DFT results

compound & space group & theory & spontaneous weak-ferromagnetic magnetisation μ_0M [mT] \\
\hline
alpha-PbO2-type MnF₂ & - & r2SCAN+U & 0.7 \\
MnPoO₃ & Pnma & r2SCAN+U & 25.6 \\
Mn₂IF₃ & C2 & r2SCAN+U & 8.8 \\
MnTcF6 & P2/c & r2SCAN meta-GGA & 38.9 \\
MnTcO3 & R3c & r2SCAN+U & 4.8 \\
Rh2O3(II)-type Fe₂O₃ & - & r2SCAN+U & 1.5 \\
CrF₃ & R3̄c & r2SCAN+U & 60.9 \\